* Au4VSc [P4/mmm]: r2SCAN magnitude of the spin contribution to the vanadium magnetic moment in the presence of SOC 2.22 μ_B
* C8H22Al2F2N2O8P2 [P-1]: r2SCAN+rVV10 average Bader volume of N 10.1 Å3, average Bader volume of H 5.8 Å3, average Bader volume of Al 3.5 Å3, average Bader volume of C 8.6 Å3, average Bader volume of P 2.7 Å3, average Bader volume of O 18.1 Å3
* Y8Bi3Sb3 [C2], 121Sb Mössbauer spectrum: r2SCAN+rVV10 mean IS (vs. InSb) 1.67 mm/s
* CdNaRbCl4 [P21/m]: r2SCAN+rVV10 b-axis electron effective mass 0.49 m_0, electron effective mass at 6° from [101] 0.52 m_0, electron effective mass at 8° from [10−1] 0.53 m_0